Simulation summary

Crystal	Theory	TS Ta···I distance (bond cleavage) [angstrom]	Absolute value of the transition-state imaginary frequency, frozen slab [cm⁻¹]	net Bader charge of the adsorbate at the transition state [e]	Zero-point energy correction to the forward activation energy [eV]
TaI4* → TaI3* + I* on the Al-terminated Al3Ta(110) surface	rev-vdW-DF2	3.54	45	-1.88	-0.01